First-principles data

Crystal, Space group, Theory, Energy of the lowest plasmon for the best-conducting or the mean polarisation [eV]
Cd3Cu2Pd2Sn, "R-3m, No. 166", "r2SCAN+rVV10, for the best-conducting or the mean polarisation", 10.99